First-principles data

Sr₃LaWN₅ in #11; r2SCAN meta-GGA; computed direct band gap 1.94 eV
CsNa₇S₂₀ in #15; HSE06 hybrid DFT; computed direct band gap 2.78 eV; ρ 2.15 g/cc; decomposition energy ΔEd (compound minus competing phases) 7 meV atom⁻¹